| formula | space group | system | functional | remark | result | measured |
|---|---|---|---|---|---|---|
| alpha-PtZr | - | (021) surface plane, Pt-terminated, with Zr beneath | DFT (r2SCAN) | - | surface energy γ 2.10 J/m² | - |
| Gd6IrO12 | R-3 | (10-11) surface, ending in O over O and Gd | DFT (r2SCAN) | - | outward relaxation of surface O atoms relative to the slab center -0.14 Å | - |
| CaFe2O4-type strontium scandate | - | O_i center | hybrid DFT (HSE06) | further charges may be stable | (0/−2) charge transition level above the VBM 2.91 eV; (0/−2) charge transition level below the CBM 2.25 eV | - |
| RbSb2 | C2/m | Se_Sb center, lattice site 4i, frac. coords [0.43, 0, 0.18] | r2SCAN+rVV10 with HSE06 band edges | - | (+1/0) charge transition level above the VBM 0.22 eV; (+1/0) charge transition level below the CBM 0.66 eV; (0/−1) charge transition level above the VBM 0.37 eV; (0/−1) charge transition level below the CBM 0.51 eV | - |
| 2H-MoTe2 | P63/mmc | Pm on Mo's site | r2SCAN+rVV10 with HSE06 band edges | further charges may be stable | number of unpaired electrons outside 4f shells in charge state 0 1; number of unpaired electrons outside 4f shells in charge state -1 2 | - |
| hafnium(IV) silicate (HfSiO4) | I41/amd | Y_Hf–P_Si | DFT (r2SCAN) | some electrons of P_Si–Y_Hf(-4) may be the host's own; P_Si–Y_Hf(-4) may not be converged | metastable (−3/−4) charge transition level above the VBM 5.35 eV | - |
| C12H8MnN4S2 | C2/c | (001) surface, ending in S over C and H | r2SCAN+rVV10 | - | Mn magnetic moment (topmost sites, within atomic spheres) 3.89 μB | - |
| CrTiC | P-62m | (10-10) surface plane, Ti-terminated, with C beneath | DFT (r2SCAN) | - | electron work function 3.21 eV | - |
| triiron tetraoxide (Fe3O4) | Imma | (110) surface plane, terminated by half a layer of Fe, with Fe2O4 beneath | DFT (r2SCAN) | - | electron work function 4.00 eV | Fe3O4 (magnetite, Fd-3m): work function 5.2 eV (approximate value) |
| Pr4NS3Cl3 | P63mc | (11-20) surface, ending in Cl (out of PrSCl) over PrS (out of PrSCl) and Pr2NSCl | DFT (r2SCAN) | 4f levels left out | tensile surface stress τ averaged over in-plane directions 0.2 N/m | - |
| ZnCu2SiSe2S2 | C2 | (001) surface plane, terminated by half a layer of Zn, with Se beneath, from the bulk band edges | hybrid DFT (HSE06) | - | electron affinity 3.68 eV | - |
| tricalcium tungstate (Ca3WO6) | R-3 | - | r2SCAN with HSE06 band edges | only lower bounds | p-type Fermi-level pinning energy relative to the valence band maximum 1.10 eV; n-type doping limit (E_CBM − E_F) -0.04 eV | - |